{"formula": "m-HfO2", "case": "Sn_Hf–Zr_Hf center, charge -1, spin 1/2, about C1 symmetry, nucleus: O with 3 Hf at 2.11 to 2.20 Å and 1 Sn at 2.36 Å, 2.36 Å from the atom with the most spin", "xc": "HSE", "remark": "this charge is never the stable one", "p contribution to the site's PAW-sphere spin magnetisation [electrons]": 0.035}